DFT results

Calculations on a (100)-oriented film of CaMgPd (~14 Å thick, outermost Mg replaced by In) with DFT-PBEsol yield an electron work function of 3.9 eV.